DFT results

AsCsLa8O9Si3Zn4 (space group P2_1/m) by r2SCAN meta-GGA => ΔHf -2.36 eV per atom
BGe3Ir4 (space group Pm) by r2SCAN meta-GGA => average volume per atom 14.3 Å3/atom
B2C4Hf3Sc2 (space group Cmcm) by r2SCAN meta-GGA => average volume per atom 12.3 Å3/atom
GeSe2 (space group P-3m1) by r2SCAN+D4 => ΔHf -0.17 eV per atom [observed: GeSe2 (phase not stated): formation enthalpy = -90 kJ/mol (298 K)]